Q: What does PBEsol give for a neutral V_Y center (site 1 of 3) in Y7Rh3 (P63mc) (simulation box of 40 atoms)?
A: The density of states N(E) averaged over approximately E_F ± 0.4 eV is 0.941 states/eV per atom.

Task: estimate the HSE06 result for Nb3Cu (Pm-3n).
Answer: theoretical band gap 0.00 eV

Task: estimate the r2SCAN+rVV10 result for Sc4S (R-3m).
Answer: average volume per atom 22.6 A^3/atom

Q: What does bond-order (force field) give for Cd3ZnTe4 (Pmc21)?
A: The modulus of rigidity (Hill average) is 18.53 GPa, the Hill Young's modulus E_H is 48.33 GPa, the Poisson's ratio from the Hill-averaged bulk and shear moduli is 0.304, the longitudinal acoustic velocity (polycrystalline average) is 3.347 km s⁻¹, the isotropic aggregate V_S is 1.776 km s⁻¹ and the Debye temperature derived from elastic moduli is 185.6 K.

Q: What does vdW-DF3-opt1 give for the (110) facet of LiNbOsSn (F-43m) (11.1 Å thick layer)?
A: The theoretical band gap is 0.00 eV.

Task: estimate the PBEsol result for Sr6N2OF3 (C2/m).
Answer: ΔE_f -2.18 eV per atom

Q: What does r2SCAN+D3(BJ) give for a Se_Mg center in Mg3N2 (Ia-3) (substitution level 1/24)?
A: The energy of substitution is 4.72 eV.

Task: estimate the GFN1-xTB (tight binding) result for NaMo6Se8 (R-3).
Answer: density of states N(E) averaged over approximately E_F ± 0.4 eV 0.898 states/eV per atom

Task: estimate the PET-OMat-S (machine-learned potential) result for the (110) facet of Sc5Co4Ga (P4/mmm) (8.8 Å thick layer).
Answer: surface energy 1.44 J m-2

Q: What does PBEsol give for W substituting for Ti (14-fold site) in Ti3MnRh2 (P4/mmm) (1 in 12)?
A: The density of states N(E) averaged over approximately E_F ± 0.4 eV is 0.835 states/eV per atom.

Task: estimate the r2SCAN+SOC result for the (11-20) facet of PtB (P-3m1) (9.2 Å thick layer) (remark: doubtful: it includes the strain energy of another functional's geometry).
Answer: surface energy 1.90 J m-2

Q: What does HSE06 give for the (0001) facet of CdO (P63/mmc) (4.7 Å thick layer)?
A: The average nearest-neighbor distance is 2.227 Å, the slab thickness between the outermost nuclei is 2.383 Å and the shortest interatomic contact is 2.227 Å.

Q: What does HSEsol give for the (100) facet of KCuO2 (Cmcm) (4.5 Å thick layer)?
A: The theoretical lowest direct band-gap energy E_dir is 3.459 eV.

Q: What does HSE06+D3(BJ) give for a 2D sheet of MnS2O6F2 (P-3) (layer number N = 1)?
A: The hole effective mass m_h* harmonically averaged over directions is 2.684 mₑ and the maximum site-projected spin moment is 4.481 Bohr magnetons.

Task: estimate the HSE06 result for S substituting for Se (site 2 of 2) in InAlSe2 (Cc) (1 in 16).
Answer: theoretical widest band gap in the vicinity of the Fermi level 1.180 eV and theoretical HOMO-LUMO gap 1.180 eV

Q: What does mBEEF give for the (100) surface of InSbTe4 (C2/m) (11.1 Å film)?
A: The theoretical band gap is 0.00 eV.